Calculated properties

Formula	Case	Method	Remark	log10 of the high-pressure-limit rate constant (cm³ molecule⁻¹ s⁻¹) at 100 °C	log10 of the high-pressure-limit rate constant (cm³ molecule⁻¹ s⁻¹) at 200 °C	log10 of the high-pressure-limit rate constant (cm³ molecule⁻¹ s⁻¹) at 300 °C	log10 of the high-pressure-limit rate constant (cm³ molecule⁻¹ s⁻¹) at 400 °C
gas-phase reaction SiCl3(CH2CH2CH3) + cyclo[OSiH2OSiH2OSiH2] → SiCl2(CH2CH2CH3)(OSiH2OSiH2OSiH2Cl)	second reactant: a molecular model of a siloxane ring of three Si; surface modeled: silica	transition-state theory with Eckart tunneling on PBE0-D3(BJ)//ωB97X-D3(BJ)	not checked against measurements; part of the path wasn't followed, so the barrier may be higher	-31.9	-28.4	-26.1	-24.5
gas-phase ligand exchange between TiBr₄ and SiH₂Cl₂ to form TiBr₃Cl and SiH₂BrCl	-	transition-state theory with Eckart tunneling on CCSD(T)//ωB97X-D3(BJ)	not checked against measurements; its basis overbinds saddles with such heavy atoms, so the barrier is probably too low	-30.0	-26.7	-24.5	-23.0
gas-phase protolysis Pt(MeCp)(CH3)3 + N2H4 → Pt(NH2NH)(CH3)3 + MeCpH	MeCpH: 1-methylcyclopentadiene	transition-state theory with Eckart tunneling on PW6B95-D3(BJ)//ωB97X-D3(BJ)	the same calculation in ωB97M-V missed its lab check on rates	-31.5	-28.0	-25.7	-24.1
the gas-phase reaction WCl5 + cyclo[NHSiH2NHSiH2] → W(cyclo[NSiH2NHSiH2])Cl4 + HCl	second reactant: a molecular model of a silazane ring of two Si; surface modeled: silicon nitride	transition-state theory with Eckart tunneling on ωB97M-V//ωB97X-D3(BJ)	not checked against measurements; a structure keeps a stray imaginary mode; overstated, as the saddle lies below the reactants; strong spin-orbit coupling is left out	-13.3	-13.7	-13.9	-14.0